Calculated properties

## CsRbSn2O3 (space group R-3m)
HSE06 results
calculated min. direct gap: 1.69 eV

## TeSe (space group C2/m)
r2SCAN+rVV10, for the best-conducting or the mean polarisation results
energy of the lowest-lying plasmon mode for the most conducting or the mean polarization: 6.12 eV